DFT results

At the scalar-relativistic r²SCAN level, an isolated system of one neutral hydrogen atom and one neutral manganese atom (b = 0 trajectory on the lowest electronic state found, as a function of relative translational energy) (remark: not checked against measurements) shows a r_min(E = 1 eV) of 1.104 Å, a r_min(E = 3 eV) of 1.008 Å, a r_min(E = 10 eV) of 0.830 Å, a r_min(E = 30 eV) of 0.631 Å, a r_min(E = 100 eV) of 0.4316 Å and a r_min(E = 300 eV) of 0.2827 Å.

At the scalar-relativistic LDA level, an isolated pair of neutral Kr and Nb atoms (lowest electronic state found, head-on collision, by centre-of-mass energy) (remark: not checked against measurements) shows a r_min(E = 1 eV) of 2.159 Å, a r_min(E = 3 eV) of 1.984 Å, a r_min(E = 10 eV) of 1.730 Å, a r_min(E = 30 eV) of 1.460 Å, a r_min(E = 100 eV) of 1.159 Å and a r_min(E = 300 eV) of 0.894 Å.

At the scalar-relativistic ωB97M-V level, an isolated pair of neutral H and Bi atoms (lowest electronic state found, head-on collision, by centre-of-mass energy) (remark: not checked against measurements) shows a r_min(E = 300 eV) of 0.3903 Å, a r_min(E = 1000 eV) of 0.2321 Å and a r_min(E = 3000 eV) of 0.1349 Å.

According to scalar-relativistic MP2, an isolated pair of neutral Ne atoms (lowest electronic state found, head-on collision, by centre-of-mass energy) (remark: the same calculation in r2SCAN missed its lab check on noble gases' repulsion below 80 eV) has a r_min(E = 1000 eV) of 0.3081 Å and a r_min(E = 3000 eV) of 0.1763 Å.

At the scalar-relativistic ωB97M-V level, an isolated pair of neutral Rh and Cs atoms (lowest electronic state found, head-on collision, by centre-of-mass energy) (remark: not checked against measurements) shows a r_min(E = 1 eV) of 1.912 Å, a r_min(E = 3 eV) of 1.832 Å, a r_min(E = 10 eV) of 1.671 Å, a r_min(E = 30 eV) of 1.470 Å, a r_min(E = 100 eV) of 1.217 Å and a r_min(E = 300 eV) of 0.981 Å.

According to scalar-relativistic LDA, an isolated system of one neutral cobalt atom and one neutral xenon atom (b = 0 trajectory on the lowest electronic state found, as a function of relative translational energy) (remark: not checked against measurements) has a r_min(E = 1 eV) of 1.947 Å, a r_min(E = 3 eV) of 1.804 Å, a r_min(E = 10 eV) of 1.592 Å, a r_min(E = 30 eV) of 1.362 Å, a r_min(E = 100 eV) of 1.091 Å and a r_min(E = 300 eV) of 0.865 Å.

At the scalar-relativistic MP2 level, an isolated pair of neutral Cl and Te atoms (lowest electronic state found, head-on collision, by centre-of-mass energy) (remark: not checked against measurements) shows a r_min(E = 1 eV) of 1.841 Å, a r_min(E = 3 eV) of 1.764 Å, a r_min(E = 10 eV) of 1.609 Å, a r_min(E = 30 eV) of 1.400 Å, a r_min(E = 100 eV) of 1.113 Å and a r_min(E = 300 eV) of 0.837 Å.

At the scalar-relativistic ωB97M-V level, an isolated system of one neutral zirconium atom and one neutral technetium atom (b = 0 trajectory on the lowest electronic state found, as a function of relative translational energy) (remark: not checked against measurements) shows a r_min(E = 1 eV) of 1.630 Å, a r_min(E = 3 eV) of 1.580 Å, a r_min(E = 10 eV) of 1.476 Å, a r_min(E = 30 eV) of 1.324 Å, a r_min(E = 100 eV) of 1.111 Å and a r_min(E = 300 eV) of 0.902 Å.

According to scalar-relativistic ωB97M-V, an isolated system of one neutral neon atom and one neutral chromium atom (b = 0 trajectory on the lowest electronic state found, as a function of relative translational energy) (remark: not checked against measurements) has a r_min(E = 1000 eV) of 0.402 Å and a r_min(E = 3000 eV) of 0.2507 Å.

According to scalar-relativistic PBE0, an isolated system of one neutral oxygen atom and one neutral niobium atom (b = 0 trajectory on the lowest electronic state found, as a function of relative translational energy) (remark: not checked against measurements) has a r_min(E = 1000 eV) of 0.4347 Å and a r_min(E = 3000 eV) of 0.2835 Å.

According to scalar-relativistic PBE0, an isolated system of one neutral magnesium atom and one neutral rubidium atom (b = 0 trajectory on the lowest electronic state found, as a function of relative translational energy) (remark: not checked against measurements) has a r_min(E = 1000 eV) of 0.4879 Å and a r_min(E = 3000 eV) of 0.318 Å.

At the scalar-relativistic MP2 level, an isolated system of one neutral krypton atom and one neutral thallium atom (b = 0 trajectory on the lowest electronic state found, as a function of relative translational energy) (remark: not checked against measurements; lacks spin-orbit coupling, which matters here) shows a r_min(E = 1 eV) of 2.545 Å, a r_min(E = 3 eV) of 2.234 Å, a r_min(E = 10 eV) of 1.875 Å, a r_min(E = 30 eV) of 1.556 Å and a r_min(E = 100 eV) of 1.231 Å.

At the scalar-relativistic ωB97M-V level, an isolated system of one neutral iodine atom and one neutral xenon atom (b = 0 trajectory on the lowest electronic state found, as a function of relative translational energy) (remark: not checked against measurements) shows a r_min(E = 1 eV) of 2.702 Å, a r_min(E = 3 eV) of 2.411 Å, a r_min(E = 10 eV) of 2.058 Å, a r_min(E = 30 eV) of 1.714 Å, a r_min(E = 100 eV) of 1.346 Å and a r_min(E = 300 eV) of 1.037 Å.

At the scalar-relativistic MP2 level, an isolated system of one neutral tin atom and one neutral iodine atom (b = 0 trajectory on the lowest electronic state found, as a function of relative translational energy) (remark: not checked against measurements) shows a r_min(E = 1 eV) of 2.080 Å, a r_min(E = 3 eV) of 1.994 Å, a r_min(E = 10 eV) of 1.811 Å, a r_min(E = 30 eV) of 1.567 Å, a r_min(E = 100 eV) of 1.264 Å and a r_min(E = 300 eV) of 1.007 Å.

According to scalar-relativistic MP2, an isolated pair of neutral Mn and Pb atoms (lowest electronic state found, head-on collision, by centre-of-mass energy) (remark: not checked against measurements) has a r_min(E = 300 eV) of 0.897 Å.

At the scalar-relativistic LDA level, an isolated system of one neutral krypton atom and one neutral rhenium atom (b = 0 trajectory on the lowest electronic state found, as a function of relative translational energy) (remark: not checked against measurements; lacks spin-orbit coupling, which matters here) shows a r_min(E = 1 eV) of 2.326 Å, a r_min(E = 3 eV) of 2.034 Å, a r_min(E = 10 eV) of 1.728 Å, a r_min(E = 30 eV) of 1.464 Å and a r_min(E = 100 eV) of 1.178 Å.